Computed values

Task: estimate the r²SCAN result for In5 N8 Zn7 (P3m1).
Answer: enthalpy of formation -0.01 eV atom⁻¹